DFT results

non-crystalline In–Ga–Zn oxide with [In]:[Ga]:[Zn] = 1:2:1, O atom (neighbours Ga at 1.87 Å (which has 5 O), Ga at 1.88 Å (5 O), Zn at 2.01 Å (5 O)), undefected host, quenched structure no. 1, broadening width 1 eV, energies corrected to reproduce the experimental peak in ZnO / LAK with a full core hole on r2SCAN geometries (remark: not checked against measurements; a learned potential made the glass) / O K-edge XAS peak cross-section (1st of 5 peaks) 0.76 Mb / σ_abs at O K-edge peak 2 of 5 0.71 Mb / oxygen K-edge X-ray absorption cross section at peak 3 of 5 1.04 Mb / O K-edge absorption cross section at the 4th of 5 peaks 0.58 Mb / O K-edge absorption cross section at the 5th of 5 peaks 0.42 Mb
underdense amorphous InGaZnO₄ of density 4.75 g/cm³, O atom (neighbours Ga at 1.83 Å (which has 4 O), Ga at 1.84 Å (4 O), Zn at 1.99 Å (4 O)), undefected host, quenched structure no. 1, broadening width 1 eV, energies corrected to reproduce the experimental peak in ZnO / LAK with a full core hole on r2SCAN geometries (remark: not checked against measurements; a learned potential made the glass) / absorption cross-section at the only O K-edge peak 1.17 Mb
non-crystalline In–Ga–Zn oxide with [In]:[Ga]:[Zn] = 3:1:1, O atom (neighbours Ga at 1.83 Å (which has 4 O), Zn at 2.02 Å (4 O), In at 2.22 Å (5 O), In at 2.41 Å (6 O); 3.08 Å from the defect) at an O vacancy (charge +2; the missing O was bonded to 2 In, 1 Ga and 1 Zn; nearest metals Zn at 2.1 Å, In at 2.5 Å, In at 2.5 Å, Ga at 2.7 Å and In at 3.5 Å), broadening of 1 eV, energy axis shifted so the ZnO peak matches experiment / LAK with a full core hole on r2SCAN geometries (remark: not checked against measurements; a learned potential made the glass; includes a lasting rearrangement of the glass) / O K-edge XAS peak cross-section (1st of 2 peaks) 1.09 Mb / σ_abs at O K-edge peak 2 of 2 0.45 Mb
amorphous In-Ga-Zn oxide (In:Ga:Zn = 1:1:2), O atom (of a hydroxyl; neighbours Ga at 1.88 Å (which has 4 O), Zn at 2.04 Å (4 O); H at 0.981 Å; 0.98 Å from the defect) at interstitial H (charge +1; as a hydroxyl; nearest metals Ga at 2.3 Å, Zn at 2.4 Å, Ga at 2.7 Å, Zn at 2.9 Å and Ga at 3.6 Å), 1 eV broadening, energy scale calibrated to ZnO's measured peak / r2SCAN with half a core hole (remark: not checked against measurements; a learned potential made the glass) / O K-edge XAS peak cross-section (1st of 2 peaks) 1.42 Mb / σ_abs at O K-edge peak 2 of 2 0.46 Mb
amorphous oxide of In and Ga in the atomic ratio 1:1, O atom (neighbours Ga at 1.87 Å (which has 5 O), Ga at 1.89 Å (5 O), In at 2.07 Å (5 O); 3.64 Å from the defect) at an O vacancy (charge +2; the missing O was bonded to 3 In; nearest metals In at 1.9 Å, In at 2.3 Å, In at 2.4 Å, In at 3.1 Å and Ga at 3.2 Å), broadening of 1 eV, energy axis shifted so the ZnO peak matches experiment / r2SCAN with a full core hole (remark: not checked against measurements; a learned potential made the glass) / O K-edge XAS peak cross-section (1st of 2 peaks) 0.94 Mb / σ_abs at O K-edge peak 2 of 2 0.69 Mb
non-crystalline In–Ga–Zn oxide with [In]:[Ga]:[Zn] = 2:1:1, O atom (neighbours Zn at 1.92 Å (which has 4 O), In at 2.03 Å (6 O), In at 2.13 Å (6 O); 3.4 Å from the defect) at an O vacancy (charge 0; the missing O was bonded to 2 In and 2 Zn; nearest metals In at 1.3 Å, In at 1.8 Å, Zn at 2.3 Å, Zn at 2.7 Å and Ga at 3.5 Å), broadening of 1 eV, energy axis shifted so the ZnO peak matches experiment / r2SCAN with a full core hole (remark: not checked against measurements; a learned potential made the glass; includes a lasting rearrangement of the glass) / O K-edge XAS peak cross-section (1st of 3 peaks) 1.01 Mb / σ_abs at O K-edge peak 2 of 3 0.84 Mb / oxygen K-edge X-ray absorption cross section at peak 3 of 3 0.37 Mb
non-crystalline In–Ga–Zn oxide with [In]:[Ga]:[Zn] = 3:1:2, O atom (neighbours Zn at 1.94 Å (which has 3 O), Zn at 1.97 Å (4 O), Zn at 1.99 Å (4 O), Zn at 2.00 Å (4 O); 3.18 Å from the defect) at an O vacancy (charge 0; the missing O was bonded to 1 In, 1 Ga and 2 Zn; nearest metals Ga at 1.8 Å, Zn at 1.9 Å, Zn at 2.4 Å, In at 2.5 Å and In at 3.4 Å), broadening of 1 eV, energy axis shifted so the ZnO peak matches experiment / r2SCAN with half a core hole (remark: not checked against measurements; a learned potential made the glass) / O K-edge XAS peak cross-section (1st of 2 peaks) 1.45 Mb / σ_abs at O K-edge peak 2 of 2 0.82 Mb
amorphous In-Ga-Zn oxide (In:Ga:Zn = 1:3:6), O atom (neighbours Ga at 1.88 Å (which has 4 O), Zn at 1.98 Å (4 O), Zn at 2.10 Å (4 O), In at 2.25 Å (5 O)), defect-free, quenched sample 2, 1 eV broadening, energy scale calibrated to ZnO's measured peak / LAK with a full core hole on r2SCAN geometries (remark: not checked against measurements; a learned potential made the glass) / O K-edge XAS peak cross-section (1st of 3 peaks) 1.08 Mb / σ_abs at O K-edge peak 2 of 3 1.13 Mb / oxygen K-edge X-ray absorption cross section at peak 3 of 3 0.44 Mb